Formula  Space group  Case  Theory  Remark  Result
WSi2  I4/mmm  Re diffusing interstitially  PBEsol on r²SCAN geometries  not checked against measurements; may not be converged with the cell's size  formation energy of the highest transition state for Re migration, referenced to bulk Re 9.56 eV
interphase-boundary diffusion of Ge along coincidence-matched Ir(111)/O-terminated α-quartz SiO2(0001)  -  near-coincidence 13:4 cell, rotated through 13.9°, SiO2 layer under -0.4% and -0.4% in-plane strain  PBEsol  the same calculation in r2SCAN missed its lab check; an idealized interface; metastable, as the host can rebuild around the defect  germanium interstitial or interstitialcy migration barrier in the [-101] direction 1.43 eV; germanium interstitial or interstitialcy migration barrier in the [1-21] direction 1.43 eV
CF3CHCHC(CF3)O* → CF3CCHC(CF3)O* + H* on Al/Cu-terminated θ-CuAl2(101)  -  -  harmonic transition-state theory on optB88-vdW//rev-vdW-DF2  the same calculation in rev-vdW-DF2 missed its lab check on barriers; the surface itself rearranges  log10 kf(200 °C) in s⁻¹ 0.0; log10 kf(300 °C) in s⁻¹ 2.4; log10 kf(400 °C) in s⁻¹ 4.0
gas-phase formation of Si(CH3)3(SCH3) and CH4 from Si(CH3)4 and CH3SH by protonolysis  -  -  PBE0-D3(BJ)//ωB97X-D3(BJ)  -  enthalpy change from reactants to products at 298 K -67.3 kJ mol⁻¹
amorphous indium-zinc oxide (2:1 In:Zn)  -  O atom (bonded to 3 In and 1 Zn; 2.76 Å from the defect) at an O vacancy holding one H (charge +1; as H on metal; the missing O was bonded to 3 In and 1 Zn; nearest metals Zn at 2.0 Å, In at 2.1 Å, In at 2.2 Å, In at 2.8 Å and In at 3.5 Å)  r2SCAN  such values missed their lab check; a learned potential made the glass  electric quadrupole coupling constant C_Q of the O-17 nucleus 2.50 MHz; electric field gradient asymmetry parameter 0.75
the reaction MoH2Cp2* → MoH2(cyclo[CCHCHCHCH])(Cp)* + H* on Mo(110) precovered with 6.8 O per nm²  -  1.75 nm² cell  harmonic transition-state theory on rev-vdW-DF2  this method missed its lab check on clean surfaces' barriers; an adsorbate's ring lies on the surface, and has nearly left its metal; may be too fast, as any rise to the separated fragments isn't counted  log10 kf(200 °C) in s⁻¹ 1.2; log10 kf(300 °C) in s⁻¹ 3.4; log10 kf(400 °C) in s⁻¹ 4.8
bare α-quartz SiO2(0001), closed by siloxane bridges  -  reaction HfCl4 → HfCl3* + Cl* (dissociative adsorption), cell cross-section 1.44 nm² parallel to the surface  rev-vdW-DF2//r²SCAN+rVV10  r2SCAN+rVV10 missed its lab check on barriers; a lower path may exist; another bond may react more easily; may be largely strain; the saddle may be that of another motion  activation energy of the reverse reaction 0.57 eV
gas-phase YCl3···SiH2Cl2 adduct formed prior to ligand exchange to YHCl2 and SiHCl3  -  singlet state  ωB97M-V//ωB97X-D3(BJ)  not checked against measurements  298 K enthalpy referenced to the isolated reactants -63.2 kJ mol⁻¹